DFT results

When a single oxygen vacancy near the interface between (100)-oriented orthorhombic Hf<sub>0.5</sub>Zr<sub>0.5</sub>O<sub>2</sub> and the amorphous Al<sub>2</sub>O<sub>3</sub> beneath it (within a-Al<sub>2</sub>O<sub>3</sub>, 1.9 Å beyond interface 2, first shell of 3 Al) is calculated with DFT-HSE06 (remark: one site in one model), the net spin moment (charge state +2) is 0.00 μB and the shortest distance across the vacancy, Al-Al (charge state +2) is 4.25 Å.
When the surface reaction Rh(CH<sub>2</sub>CHCH<sub>2</sub>)<sub>3</sub>(ads) → Rh(CH<sub>2</sub>CHCH<sub>2</sub>)<sub>2</sub>(ads) + CH<sub>2</sub>CHCH<sub>2</sub>(ads) on Rh(211) at an initial CH<sub>2</sub>CHCH<sub>2</sub> coverage of 2.2 nm⁻² (1.78 nm² surface supercell) is calculated with r2SCAN+rVV10//rev-vdW-DF2 (remark: the same calculation in rev-vdW-DF2 missed its lab check on clean surfaces' barriers; no saddle, as the path falls straight to the products; the slab's lower magnetic state isn't used), the energy of the proposed path's top above the adsorbed reactant is 0.03 eV and the energy of the proposed path's top relative to the gas-phase reactant is -2.75 eV.
We ran r2SCAN molecular dynamics on the recoil ejection of W from the surface of bare W(100) (kick 25° from the outward normal at a random open azimuth to the W atom, which has 9 W-W bonds to the surface and is outermost, 0.80 nm² cell at 0 K, one trajectory after a recoil of 13.4 eV) and found that its kinetic energy of the W along the normal (at 153.09 fs) is 1.74 eV, its kinetic energy of the W along the normal (at 194.86 fs) is 1.04 eV, its kinetic energy of the W along the normal (at 251.62 fs) is 0.61 eV and its kinetic energy of the W along the normal (at 319.02 fs) is 0.42 eV.
We ran rev-vdW-DF2 on HfH(cyclo[CCHCHCHCH])Cp adsorbed on Hf/N-terminated HfN(100) and found that its net Bader charge on the adsorbate is -0.70 e, its work function change on adsorption (one adsorbate per 1.54 nm²) is 0.03 eV and its highest harmonic wavenumber of the adsorbate is 3163 cm-1.